Relaxed structures from a DFT study of the aqueous equilibrium [MoO2(C6H5O2)2] + C6H6O2 ⇌ [MoO(C6H4O2)(C6H5O2)2] + H2O; ligand, in any protonation state: catecholate

They can include metastable forms and fragments. Learned potentials proposed many of the starting structures.

A dissolved species (18 C, 14 H, 1 Mo and 7 O atoms, singlet), relaxed in B3LYP-D4 in a continuum of water:
40
pbc="F F F"
Mo 1.752 -0.509 -0.436
O 0.471 0.138 -1.787
C 0.332 1.474 -1.927
C -0.602 2.118 -2.734
C -0.582 3.521 -2.774
C 0.35 4.251 -2.024
C 1.291 3.6 -1.211
C 1.267 2.208 -1.171
O 2.101 1.42 -0.459
H -1.322 1.537 -3.314
H -1.306 4.048 -3.399
H 0.346 5.342 -2.067
H 2.022 4.156 -0.62
O -1.804 -1.506 0.715
C -1.76 -2.242 -0.437
C -2.915 -2.743 -1.041
C -2.822 -3.509 -2.206
C -1.571 -3.78 -2.776
C -0.415 -3.281 -2.178
C -0.496 -2.51 -1.008
O 0.626 -2.037 -0.438
H -3.885 -2.527 -0.586
H -3.733 -3.895 -2.668
H -1.498 -4.375 -3.689
H 0.573 -3.47 -2.602
O 2.44 -0.568 1.36
C 1.852 -0.055 2.458
C 2.495 0.002 3.7
C 1.794 0.506 4.798
C 0.471 0.95 4.66
C -0.17 0.906 3.415
C 0.529 0.406 2.322
O 0.029 0.341 1.044
H 3.523 -0.356 3.79
H 2.284 0.553 5.773
H -0.065 1.341 5.527
H -1.196 1.258 3.288
O 3.091 -1.094 -1.287
H -2.72 -1.374 1.011
H -0.777 -0.244 0.98

A dissolved species (18 C, 16 H, 1 Mo and 8 O atoms, singlet), relaxed in B3LYP-D4 in a continuum of water:
43
pbc="F F F"
Mo -1.279 -1.278 1.294
O -2.638 2.308 1.653
C -1.332 2.528 2.013
C -0.728 3.783 1.937
C 0.613 3.937 2.306
C 1.35 2.835 2.752
C 0.746 1.577 2.83
C -0.595 1.415 2.465
O -1.197 0.204 2.54
H -1.316 4.633 1.58
H 1.078 4.923 2.241
H 2.398 2.95 3.036
H 1.301 0.699 3.165
O -1.693 -2.22 -0.346
C -1.282 -2.03 -1.622
C -0.09 -2.596 -2.086
C 0.317 -2.396 -3.408
C -0.469 -1.626 -4.271
C -1.662 -1.054 -3.814
C -2.068 -1.252 -2.495
O -3.219 -0.708 -1.982
H 0.51 -3.185 -1.39
H 1.251 -2.84 -3.76
H -0.157 -1.463 -5.305
H -2.284 -0.444 -4.475
O -0.061 -0.098 0.091
C 1.231 -0.367 0.094
C 2.231 0.292 -0.633
C 3.55 -0.144 -0.493
C 3.882 -1.22 0.354
C 2.895 -1.885 1.083
C 1.573 -1.45 0.945
O 0.519 -1.983 1.574
H 1.969 1.126 -1.288
H 4.342 0.36 -1.052
H 4.924 -1.537 0.441
H 3.131 -2.721 1.744
O -1.894 -2.438 2.375
O -2.974 -0.161 0.645
H -3.046 3.117 1.304
H -3.663 -0.147 -2.639
H -2.984 0.791 0.921
H -3.183 -0.237 -0.322

A dissolved species (18 C, 16 H, 1 Mo and 8 O atoms, singlet), relaxed in B3LYP-D4 in a continuum of water:
43
pbc="F F F"
Mo -0.657 -1.02 2.057
O -3.262 0.191 -0.518
C -2.286 0.069 -1.472
C -2.537 -0.385 -2.768
C -1.484 -0.498 -3.683
C -0.182 -0.153 -3.308
C 0.068 0.308 -2.013
C -0.979 0.419 -1.103
O -0.7 0.788 0.202
H -3.559 -0.656 -3.048
H -1.689 -0.862 -4.692
H 0.641 -0.244 -4.02
H 1.074 0.577 -1.687
O 1.113 -1.3 1.19
C 1.179 -2.045 0.061
C 2.318 -2.284 -0.699
C 2.179 -3.069 -1.854
C 0.933 -3.592 -2.224
C -0.213 -3.347 -1.452
C -0.071 -2.568 -0.308
O -1.06 -2.211 0.537
H 3.281 -1.862 -0.402
H 3.057 -3.271 -2.472
H 0.848 -4.198 -3.129
H -1.192 -3.737 -1.737
O 2.438 1.038 1.325
C 1.737 2.015 1.948
C 2.202 3.333 1.855
C 1.528 4.378 2.488
C 0.369 4.123 3.232
C -0.105 2.815 3.339
C 0.57 1.765 2.704
O 0.087 0.505 2.846
H 3.106 3.52 1.27
H 1.911 5.398 2.399
H -0.164 4.937 3.728
H -1.005 2.58 3.912
O -2.472 -0.584 2.009
O -0.621 -2.1 3.356
H -4.128 -0.078 -0.867
H 1.969 0.17 1.321
H -2.888 -0.3 1.156
H -1.353 1.436 0.52

A dissolved species (18 C, 16 H, 1 Mo and 8 O atoms, singlet), relaxed in B3LYP-D4 in a continuum of water:
43
pbc="F F F"
Mo 2.031 -1.001 0.537
O -2.191 -0.457 -0.162
C -1.798 -0.894 -1.393
C -2.419 -0.515 -2.585
C -1.942 -1.003 -3.806
C -0.851 -1.876 -3.841
C -0.23 -2.262 -2.649
C -0.701 -1.768 -1.437
O -0.038 -2.091 -0.27
H -3.269 0.17 -2.543
H -2.43 -0.694 -4.733
H -0.479 -2.258 -4.794
H 0.629 -2.935 -2.644
O 2.039 -0.381 -1.308
C 1.348 0.661 -1.827
C 1.348 0.979 -3.185
C 0.552 2.041 -3.631
C -0.237 2.771 -2.733
C -0.234 2.459 -1.366
C 0.564 1.408 -0.934
O 0.684 0.973 0.358
H 1.951 0.388 -3.876
H 0.542 2.294 -4.694
H -0.859 3.592 -3.095
H -0.842 3.014 -0.649
O -1.196 0.621 2.308
C -0.368 0.316 3.363
C -0.545 0.988 4.573
C 0.32 0.745 5.645
C 1.365 -0.175 5.51
C 1.55 -0.847 4.299
C 0.691 -0.604 3.221
O 0.853 -1.252 2.039
H -1.366 1.702 4.661
H 0.172 1.276 6.588
H 2.04 -0.371 6.346
H 2.362 -1.566 4.166
O 3.224 -0.048 1.289
O 2.766 -2.522 0.316
H -2.971 0.116 -0.231
H -0.627 -2.005 0.499
H -0.087 1.159 0.942
H -1.353 -0.146 1.724

A dissolved species with 12 outer waters (18 C, 38 H, 1 Mo and 19 O atoms, singlet), relaxed in B3LYP-D4 in a continuum of water:
76
pbc="F F F"
Mo 1.76 1.399 -1.404
O 0.201 1.625 -2.607
C -0.521 2.763 -2.476
C -1.726 3.04 -3.114
C -2.337 4.278 -2.858
C -1.745 5.209 -1.992
C -0.528 4.928 -1.355
C 0.071 3.695 -1.602
O 1.231 3.258 -1.07
H -2.177 2.305 -3.783
H -3.287 4.515 -3.341
H -2.239 6.165 -1.806
H -0.059 5.64 -0.673
O -0.81 -1.219 -0.327
C -0.602 -1.697 -1.581
C -1.487 -2.586 -2.199
C -1.196 -3.097 -3.466
C -0.014 -2.735 -4.126
C 0.871 -1.845 -3.52
C 0.579 -1.31 -2.257
O 1.428 -0.438 -1.688
H -2.398 -2.877 -1.673
H -1.896 -3.792 -3.936
H 0.215 -3.143 -5.113
H 1.798 -1.539 -4.009
O 2.521 1.364 0.36
C 1.848 1.421 1.524
C 2.493 1.591 2.755
C 1.729 1.587 3.925
C 0.335 1.43 3.869
C -0.313 1.283 2.637
C 0.449 1.277 1.474
O -0.084 1.163 0.212
H 3.578 1.705 2.781
H 2.224 1.71 4.89
H -0.252 1.433 4.79
H -1.398 1.181 2.571
O 3.143 1.625 -2.342
H -1.709 -1.497 0.109
H -0.457 0.233 0.044
O -2.935 -1.772 0.923
H -3.528 -0.989 0.781
H -2.618 -1.704 1.856
O -4.46 0.416 0.396
H -3.831 1.178 0.335
H -5.084 0.657 1.097
O 4.59 -1.119 1.167
H 3.927 -1.313 1.88
H 5.43 -1.464 1.504
O -1.821 -1.665 3.44
H -1.042 -1.09 3.377
H -2.351 -1.311 4.197
O -3.343 -0.715 5.498
H -2.894 -0.749 6.357
H -3.572 0.22 5.38
O -0.892 -4.186 2.918
H -1.322 -3.343 3.198
H -1.575 -4.666 2.424
O 2.669 -1.715 3.01
H 1.975 -2.088 2.404
H 2.302 -0.878 3.337
O -2.661 2.462 0.217
H -1.761 2.093 0.12
H -2.795 2.999 -0.58
O 0.92 -2.851 1.304
H 0.383 -2.215 0.794
H 0.267 -3.375 1.826
O 3.742 -2.522 -1.025
H 4.096 -3.418 -0.931
H 4.066 -2.035 -0.226
O 4.62 -1.259 -3.316
H 5.321 -1.815 -3.685
H 4.329 -1.734 -2.501
O 0.241 0.902 -5.335
H 0.259 1.075 -4.371
H 0.11 -0.056 -5.397

A dissolved species with 12 outer waters (18 C, 38 H, 1 Mo and 19 O atoms, singlet), relaxed in B3LYP-D4 in a continuum of water:
76
pbc="F F F"
Mo 0.211 0.254 -1.119
O -1.228 1.207 -2.055
C -1.285 2.549 -1.926
C -2.309 3.372 -2.387
C -2.192 4.752 -2.168
C -1.076 5.287 -1.51
C -0.041 4.457 -1.051
C -0.164 3.087 -1.265
O 0.719 2.14 -0.881
H -3.173 2.941 -2.896
H -2.986 5.417 -2.515
H -1.008 6.365 -1.347
H 0.831 4.858 -0.531
O -3.212 -0.532 0.435
C -3.417 -1.072 -0.795
C -4.702 -1.32 -1.295
C -4.868 -1.904 -2.552
C -3.756 -2.254 -3.329
C -2.473 -2.009 -2.843
C -2.297 -1.417 -1.585
O -1.048 -1.175 -1.129
H -5.567 -1.053 -0.685
H -5.878 -2.091 -2.925
H -3.889 -2.711 -4.311
H -1.584 -2.26 -3.424
O 1.204 -0.191 0.453
C 0.873 0.087 1.728
C 1.731 -0.178 2.801
C 1.282 0.085 4.097
C -0.001 0.605 4.318
C -0.854 0.886 3.243
C -0.405 0.63 1.953
O -1.125 0.902 0.814
H 2.719 -0.598 2.607
H 1.938 -0.122 4.945
H -0.34 0.802 5.337
H -1.851 1.303 3.398
O 1.307 -0.245 -2.313
H -4.059 -0.146 0.841
H -1.989 0.374 0.748
O -0.779 -2.812 1.277
H -0.884 -2.159 0.561
H -0.726 -2.279 2.085
O 2.438 -2.953 -1.861
H 2.052 -3.318 -1.023
H 1.916 -2.158 -2.064
O 1.64 -3.979 0.542
H 2.375 -3.61 1.088
H 0.816 -3.556 0.872
O 4.523 -1.675 -0.577
H 3.824 -2.141 -1.099
H 4.427 -0.722 -0.82
O -5.297 0.633 1.434
H -5.193 0.808 2.382
H -5.196 1.518 0.989
O 5.999 -4.682 1.62
H 5.732 -5.541 1.26
H 6.362 -4.183 0.846
O 4.069 0.908 -1.412
H 3.251 0.704 -1.896
H 3.771 1.487 -0.671
O 6.86 -3.054 -0.424
H 7.035 -3.481 -1.276
H 6.038 -2.517 -0.566
O -4.845 2.976 0.155
H -4.704 2.816 -0.791
H -3.948 3.207 0.507
O 3.844 -2.893 1.832
H 4.549 -3.579 1.844
H 4.085 -2.332 1.059
O 3.045 2.57 0.583
H 2.964 2.11 1.432
H 2.155 2.498 0.175
O -2.396 3.477 1.253
H -1.934 4.169 0.753
H -1.904 2.658 1.049
